DFT results

compound & symmetry & case & functional & remark & result \\
\hline
CsMgAs & P4/nmm & - & r²SCAN & - & formation enthalpy -0.83 eV/atom \\
Mn2FeRh3 & P-3m1 & (10-12)-oriented surface & r²SCAN & - & specific surface energy 2.17 J/m^2 \\
FrLiAl4Sb2Te4 & C2 & - & r2SCAN+D4 & - & net magnetic moment μ 0.00 μB per atom \\
Ag10GaAl5F28 & P4/m & (001)-oriented surface, slab: large & the study of adsorption in HSE06+D4 (starting from r2SCAN+rVV10's structures) & on one of two sides that nearly tie & CO adsorption energy (HSE06+D4) -0.86 eV \\